First-principles data

Formula & Symmetry & Functional & DOS within ~0.2 eV of EF [states/eV per atom] \\
\hline
cubic Mg4LaY & F-43m & LDA & 1.053 \\